First-principles data

Y2Co2C3 in P-4m2, No. 115, (110) face | r2SCAN | work function: 3.4 eV
LaIrSb3 in Pbcm, (011) surface | r2SCAN | work function: 3.8 eV
CaPd5 in P6/mmm, No. 191, (10-13) face | r2SCAN | work function: 4.4 eV
TaW in Cmmm, No. 65, (010) face | r2SCAN | work function: 4.8 eV
Sc3Ir in Cmcm, No. 63, (010) face | r2SCAN+rVV10 | work function: 3.5 eV
MnCu3 in I4/mmm, (116) surface | r2SCAN | work function: 4.4 eV
Ti2NbN4 in Cmmm, No. 65, (010) face | PBEsol | work function: 4.2 eV
CuBe2 in Fd-3m, No. 227, (210) face | r2SCAN | work function: 4.5 eV
Ru2HfGa in Fm-3m, No. 225, (110) face | r2SCAN | work function: 4.4 eV
Ca2Rh3In in P63/mmc, No. 194, (0001) face | r2SCAN | work function: 2.9 eV
Sc7B8O3 in P-3m1, (10-18) surface | r2SCAN | work function: 3.0 eV
CaTaN2 in R-3m, No. 166, (10-14) face | PBEsol | work function: 2.1 eV
PtSnTe in Pca21, No. 29, (010) face | r2SCAN+rVV10 | work function: 5.0 eV
ScTiRu2 in P4/mmm, No. 123, (103) face | PBEsol | work function: 4.0 eV
L12 ScGa3 in Pm-3m, No. 221, (211) face | r2SCAN | work function: 4.0 eV
LuCuAl4 in I4/mmm, (116) surface | r2SCAN | work function: 4.2 eV
SrPt2Al in R-3m, No. 166, (10-14) face | PBEsol | work function: 4.0 eV
Fe2CoRh in Pmma, No. 51, (100) face | r2SCAN | work function: 4.8 eV
Hf2TaPt6 in Cmcm, (100) surface | r2SCAN | work function: 4.8 eV
FeAl2Si in P42/mnm, No. 136, (111) face | r2SCAN | work function: 4.3 eV
KMg2SbP in P4/nmm, No. 129, (101) face | r2SCAN+rVV10 | work function: 2.5 eV
VB4 in Pnnm, No. 58, (101) face | r2SCAN | work function: 4.6 eV
WRu3 in P63/mmc, (20-21) surface | r2SCAN | work function: 4.8 eV
Zr2OsPtSb2 in P21/m, (101) surface | r2SCAN | work function: 4.3 eV
Ta2Ru4ZnSn in R-3m, No. 166, (11-26) face | r2SCAN | work function: 4.0 eV
CaRhSn2 in Cmcm, No. 63, (170) face | r2SCAN | work function: 3.4 eV
Ti2Nb3Cu2 in I4/mmm, No. 139, (107) face | r2SCAN | work function: 4.4 eV
Sc6AlB8O3 in P-3m1, No. 164, (01-12) face | r2SCAN | work function: 3.3 eV
PtSnO4 in P21212, No. 18, (110) face | r2SCAN | work function: 6.9 eV
CsK8Br in I4/mmm, (100) surface | r2SCAN+rVV10 | work function: 2.1 eV
ZrAg2 in I4/mmm, (110) surface | r2SCAN | work function: 4.4 eV
ScTi2B6 in P6/mmm, No. 191, (30-32) face | r2SCAN | work function: 4.0 eV